Calculated properties

With B2GP-PLYP-D3(BJ)//ωB97X-D3(BJ), we obtain for the gas-phase dissociation YEt2(NH2) → YEt2 + NH2 (remark: not checked against measurements) a bond dissociation energy at 0 K of 4.29 eV. With PBE0-D3(BJ)//ωB97X-D3(BJ), we obtain for the gas-phase dissociation Se(NEtMe)2 → Se(NEtMe) + NEtMe (remark: not checked against measurements) a bond dissociation energy at 0 K of 1.66 eV. Calculations on the gas-phase dissociation Co(CO)(NO)(NMe3) → Co(CO)(NMe3) + NO with PBE0-D3(BJ)//ωB97X-D3(BJ) (remark: not checked against measurements) yield a bond dissociation energy at 0 K of 1.87 eV. Calculations on the gas-phase dissociation Ge(hmds)2 → Ge(hmds) + hmds (hmds: bis(trimethylsilyl)amido) with r2SCAN-D4//ωB97X-D3(BJ) (remark: not checked against measurements) yield a bond dissociation energy at 0 K of 3.32 eV. Calculations on the unimolecular decomposition of MnI(CO)3(g) to Mn(CO)3(g) and I(g) with CCSD(T)//ωB97X-D3(BJ) (remark: not checked against measurements; some of this molecule's thresholds have a large triples correction; a ground state's spin is unsure; spin-contaminated) yield a bond dissociation energy at 0 K of 3.30 eV. With CCSD(T)//ωB97X-D3(BJ), we obtain for the gas-phase dissociation GeMe3(OMe) → GeMe2(OMe) + CH3 (remark: not checked against measurements) a bond dissociation energy at 0 K of 3.46 eV. Calculations on the gas-phase dissociation NiCp(OH) → Ni(OH) + Cp with CCSD(T)//ωB97X-D3(BJ) (remark: not checked against measurements; spin-contaminated) yield a bond dissociation energy at 0 K of 3.92 eV. With ωB97M-V//ωB97X-D3(BJ), we obtain for the gas-phase dissociation BMe2(Me-amd) → BMe(Me-amd) + CH3 (Me-amd: N,N'-dimethylacetamidinato) (remark: not checked against measurements) a bond dissociation energy at 0 K of 3.44 eV.